{"formula": "Al5Ga8Zn", "sg": "I-4", "xc": "r2SCAN", "R(450 nm) [%]": 83, "R(550 nm) [%]": 82, "R(633 nm) [%]": 80, "R(650 nm) [%]": 80}
{"formula": "HfTe", "sg": "I41md", "xc": "r2SCAN", "R(450 nm) [%]": 44, "R(550 nm) [%]": 43, "R(633 nm) [%]": 47, "R(650 nm) [%]": 47}
{"formula": "Ir5Ru2Mn", "sg": "I4/mmm", "xc": "r2SCAN", "R(450 nm) [%]": 71, "R(550 nm) [%]": 72, "R(633 nm) [%]": 73, "R(650 nm) [%]": 73}
{"formula": "Sn3Zn4Sr", "sg": "P4/mmm", "xc": "r2SCAN", "R(450 nm) [%]": 63, "R(550 nm) [%]": 56, "R(633 nm) [%]": 54, "R(650 nm) [%]": 55}
{"formula": "PdZr2Sc", "sg": "I4/mmm", "xc": "r2SCAN", "R(450 nm) [%]": 53, "R(550 nm) [%]": 58, "R(633 nm) [%]": 63, "R(650 nm) [%]": 64}
{"formula": "Ca5LaZn6", "sg": "Cmmm", "xc": "r2SCAN", "R(450 nm) [%]": 55, "R(550 nm) [%]": 62, "R(633 nm) [%]": 59, "R(650 nm) [%]": 58}
{"formula": "Au15Pd", "sg": "P-6m2", "xc": "r2SCAN", "R(450 nm) [%]": 51, "R(550 nm) [%]": 55, "R(633 nm) [%]": 69, "R(650 nm) [%]": 73}
{"formula": "Ga2Pd4Y", "sg": "P42/mnm", "xc": "r2SCAN", "R(450 nm) [%]": 54, "R(550 nm) [%]": 59, "R(633 nm) [%]": 60, "R(650 nm) [%]": 60}
{"formula": "AuBa3P", "sg": "P21/m", "xc": "r2SCAN+rVV10", "R(450 nm) [%]": 35, "R(550 nm) [%]": 30, "R(633 nm) [%]": 26, "R(650 nm) [%]": 26}
{"formula": "CuCoCa2N", "sg": "P4/mmm", "xc": "r2SCAN", "R(450 nm) [%]": 45, "R(550 nm) [%]": 44, "R(633 nm) [%]": 48, "R(650 nm) [%]": 48}
{"formula": "La2B3Cl", "sg": "P-6m2", "xc": "r2SCAN", "R(450 nm) [%]": 40, "R(550 nm) [%]": 39, "R(633 nm) [%]": 43, "R(650 nm) [%]": 42}
{"formula": "CuSrAs2", "sg": "P4/nmm", "xc": "r2SCAN", "R(450 nm) [%]": 33, "R(550 nm) [%]": 55, "R(633 nm) [%]": 67, "R(650 nm) [%]": 68}
{"formula": "YCa2Se3", "sg": "P-3m1", "xc": "r2SCAN+rVV10", "R(450 nm) [%]": 13, "R(550 nm) [%]": 6, "R(633 nm) [%]": 7, "R(650 nm) [%]": 9}
{"formula": "Ga4AuRh3La2", "sg": "P-4m2", "xc": "r2SCAN", "R(450 nm) [%]": 54, "R(550 nm) [%]": 56, "R(633 nm) [%]": 52, "R(650 nm) [%]": 52}
{"formula": "HfTiNi", "sg": "Cmcm", "xc": "r2SCAN", "R(450 nm) [%]": 51, "R(550 nm) [%]": 56, "R(633 nm) [%]": 57, "R(650 nm) [%]": 59}
{"formula": "Cu2Sb-type MnAlGe", "sg": "P4/nmm", "xc": "r2SCAN", "R(450 nm) [%]": 46, "R(550 nm) [%]": 47, "R(633 nm) [%]": 48, "R(650 nm) [%]": 49}